{"compound": "monoclinic VWTa₂C₂", "space_group": "Pm", "method": "PET-OMat-S (machine-learned potential)", "remark": "without LO-TO splitting", "highest phonon wavenumber at q = 0 (without LO–TO splitting) [cm⁻¹]": 720}
{"compound": "CsAuCaTe2", "space_group": "Cmme", "method": "DFT-PBEsol", "volume [Å³/atom]": 38.0}